Hf₂Mo₃Ge₄(010) surface in P2₁/c, No. 14, film thickness 10.2 Å by DFT-r2SCAN → surface energy 1.84 J/m²
Zr₄ZnSb(101) surface in P4/mcc, No. 124, film thickness 4.3 Å by PET-MAD-S 1.6 (machine-learned potential) → surface energy 1.43 J/m²
Fe₂Co₂Ni(100) surface in I4mm, No. 107, film thickness 7.4 Å by MEAM (force field) → surface energy 2.22 J/m²
MgScAu₂(110) surface in Fm3̄m, No. 225, film thickness 11.7 Å by DFT-PBEsol → surface energy 1.19 J/m²